HSE06 on r²SCAN geometries run on amorphous In-Ga oxide (In:Ga = 1:5), Ga atom (bonded to 4 O; 3.87 Å from the defect) at interstitial H (charge -1; as H on metal; nearest metals Ga at 1.6 Å, Ga at 1.9 Å, Ga at 2.6 Å, Ga at 2.9 Å and Ga at 3.0 Å) (remark: such values missed their lab check; a learned potential made the glass; usually not the lowest form at this charge) finished: ⁷¹Ga quadrupole coupling C_Q (eQV_zz/h) = -11.3 MHz
r2SCAN meta-GGA run on amorphous In-Ga-Zn oxide (In:Ga:Zn = 1:4:1), Ga atom (bonded to 5 O; 2.48 Å from the defect) at interstitial H (charge -1; as a hydroxyl; nearest metals Zn at 2.4 Å, Ga at 2.5 Å, In at 2.6 Å, Zn at 2.7 Å and Zn at 2.7 Å) (remark: such values missed their lab check; a learned potential made the glass; it may ionize in a larger cell; metals trap two of the electrons, and in HSE06 such forms are almost never as stable as charge +1) finished: ⁷¹Ga quadrupole coupling C_Q (eQV_zz/h) = -25.2 MHz, asymmetry η_Q of the quadrupole coupling tensor = 0.41
r2SCAN meta-GGA run on amorphous Ga-Zn oxide (Ga:Zn = 5:1), Ga atom (bonded to 5 O at 1.86 to 2.15 Å), defect-free, quenched sample 3 (remark: such values missed their lab check; a learned potential made the glass) finished: ⁷¹Ga quadrupole coupling C_Q (eQV_zz/h) = -14.0 MHz, asymmetry η_Q of the quadrupole coupling tensor = 0.68
LAK on r²SCAN geometries run on Ga-Zn-O in the amorphous phase (Ga:Zn at. ratio 2:1), Ga atom (bonded to 4 O; 3.66 Å from the defect) at an O vacancy (charge 0; the missing O was bonded to 2 Ga and 2 Zn; nearest metals Zn at 2.1 Å, Ga at 2.2 Å, Ga at 2.2 Å, Zn at 2.3 Å and Ga at 3.5 Å) (remark: such values missed their lab check; a learned potential made the glass) finished: ⁷¹Ga quadrupole coupling C_Q (eQV_zz/h) = -14.6 MHz
HSE06 on r²SCAN geometries run on In-Ga-O in the amorphous phase (In:Ga at. ratio 1:2), Ga atom (bonded to 4 O at 1.87 to 1.92 Å), quenched, defect-free, sample ID 3 (remark: such values missed their lab check; a learned potential made the glass) finished: ⁷¹Ga quadrupole coupling C_Q (eQV_zz/h) = -13.0 MHz
HSE06 on r²SCAN geometries run on amorphous indium gallium zinc oxide with an atomic ratio of In:Ga:Zn = 2:3:1, Ga atom (bonded to 4 O at 1.80 to 2.02 Å), quenched, defect-free, sample ID 6 (remark: such values missed their lab check; a learned potential made the glass) finished: ⁷¹Ga quadrupole coupling C_Q (eQV_zz/h) = 35.9 MHz
LAK on r²SCAN geometries run on amorphous Ga-Zn oxide (Ga:Zn = 1:1), Ga atom (bonded to 4 O; 3.62 Å from the defect) at an O vacancy (charge +2; the missing O was bonded to 2 Ga and 1 Zn; nearest metals Ga at 1.7 Å, Ga at 2.0 Å, Zn at 2.3 Å, Ga at 2.6 Å and Ga at 2.7 Å) (remark: such values missed their lab check; a learned potential made the glass) finished: ⁷¹Ga quadrupole coupling C_Q (eQV_zz/h) = -14.5 MHz
HSE06 on r²SCAN geometries run on amorphous InGaZnO4 (cooled at 3 K/ps), Ga atom (bonded to 4 O; 3.92 Å from the defect) at an O vacancy holding two H (charge +2; as one H on metal and a hydroxyl; the missing O was bonded to 2 In and 2 Zn; nearest metals In at 2.1 Å, In at 2.1 Å, Zn at 2.2 Å, Zn at 2.5 Å and Ga at 3.4 Å) (remark: such values missed their lab check; a learned potential made the glass) finished: ⁷¹Ga quadrupole coupling C_Q (eQV_zz/h) = -15.1 MHz
LAK on r²SCAN geometries run on amorphous Ga₂O₃, Ga atom (bonded to 4 O; 3.80 Å from the defect) (the lower in coupling of 2 such) at interstitial H (charge +1; as a hydroxyl; nearest metals Ga at 2.4 Å, Ga at 2.4 Å, Ga at 2.5 Å, Ga at 2.5 Å and Ga at 2.6 Å) (remark: such values missed their lab check; a learned potential made the glass) finished: ⁷¹Ga quadrupole coupling C_Q (eQV_zz/h) = 13.8 MHz